Calculated properties

PBEsol on HSE06 geometries run on monoclinic HfO2, Ni(Hf) center, charge +2, spin 1, about C1 symmetry, nucleus: Ni with 6 O at 1.84 to 2.01 Å, part of the defect, 1.94 Å from the atom with the most spin (remark: not checked against measurements; a lower, rearranged state exists) finished: nickel-61 quadrupolar coupling constant CQ = 3.93 MHz